Computed values

Formula; Symmetry; Functional; Result
SrAuZnGe2; I-4m2; r²SCAN; "Bader volume averaged over Sr sites 18.7 Å3; Bader volume averaged over Au sites 24.9 Å3; Bader volume averaged over Zn sites 16.0 Å3; Bader volume averaged over Ge sites 22.0 Å3"
Y2GaS; Cmcm; r²SCAN; volume 22.5 Å³ per atom
Rh2PdSn4; R-3m; r²SCAN; "ω_p 5.66 eV; root-mean-square Fermi velocity 8.12 ×10⁵ m/s; figure of merit ρ_0λ 12.9 ×10⁻¹⁶ Ω m²; min. plasma freq. 3.58 eV; largest intraband plasma frequency 6.45 eV; ρλ product along the best axis 10.0 ×10⁻¹⁶ Ω m²"
AgCu2TeSe; P21/m; r²SCAN; "bandwidth of hyperbolic dispersion 0.16 eV; mean imaginary dielectric constant ε₂ due to interband transitions at wavelengths of 800 to 2500 nm 9.4"
Ga3Sn4; C2/m; r²SCAN; "intensity reflection coefficient at 450 nm 92 %; intensity reflection coefficient at 550 nm 91 %; intensity reflection coefficient at 633 nm 91 %; intensity reflection coefficient at 650 nm 91 %"
Rb2FeTe3O12; R-3m; r²SCAN; hole effective mass m_h* in the (001) plane 3.1 m_e
Y3RuB7; Cmcm; r²SCAN; Fermi-level density of states 0.22 per eV per atom
Fe5Ni4; I4/mmm; r²SCAN; "magnetization 1.94 T; degree of spin polarisation at the Fermi energy -67 %"
TiTa6W5; Immm; r²SCAN; Fermi-level density of states 0.80 per eV per atom
Sr2MgAs2; Ibam; HSE; "computed smallest direct band-gap energy E_g,dir 1.90 eV; computed band gap with SOC 1.89 eV"
Ce2HfNbN5; Cmc21; r²SCAN; N(E_F) including spin-orbit coupling 0.20 per eV per atom
C20H17ClN2O4; P1; r²SCAN+rVV10 shifted to the HSE06 gap; "direct absorption onset at α = 1 μm⁻¹ 4.17 eV; computed onset–gap separation (E_onset − E_gap) 0.04 eV; direct absorption onset at α = 10 μm⁻¹ 4.17 eV; direct optical absorption coefficient α at λ = 589 nm 0.00 per μm; maximum theoretical PV efficiency for a 0.5-micrometer-thick absorber (direct absorption only) 0.0 %"
C14H14ClNO6; P-1; r²SCAN+rVV10; energy separation ΔE to the next valence band 0.14 eV
K3WN3; Cmcm; r²SCAN; "hole effective mass along the c axis 3.0 m_e; b-axis hole mass m_h,b 6.1 m_e; hole effective mass along the a axis 9.1 m_e"
Na5Sn2; R-3m; r²SCAN; "5s-projected local density of states at the Fermi level per eV per tin atom 0.017; 5p-projected local density of states at the Fermi level per eV per tin atom 0.75"
Na3Bi2MnSe6; P-1; r²SCAN+rVV10; "electron mass 18° off the [11−1] direction 0.79 m_e; electron mass 18° off the [1−10] direction 1.1 m_e; electron mass 23° off the [1−1−1] direction 2.2 m_e"